{"formula": "CH3C(C)CHC(C)CH2 adsorbate on Ru(0001)", "xc": "rev-vdW-DF2", "minimum adsorbate–surface C–Ru distance [Å]": 1.97, "longest C-C bond length in the adsorbate [Å]": 1.51}
{"formula": "CpH adsorbed on bare RuAl(110)", "case": "coverage 1.00 per nm², intact", "xc": "rev-vdW-DF2", "shortest C-Ru bond length between adsorbate and surface [Å]": 2.21}